Calculated properties

- tantalum molybdenum oxide (TaMoO4), 2D sheet: PBEsol work function Φ 7.3 eV
- WS2, sheet: r2SCAN in-plane ⟨Y2D⟩ 147.9 N/m
- Cs3V2O2F7 [C2/c, monoclinic]: PBE+U total magnetic moment per atom 0.1 μB per atom
- tantalum niobium carbide (TaNbC2) [R-3m, rhombohedral]: LDA E_f -0.7 eV atom⁻¹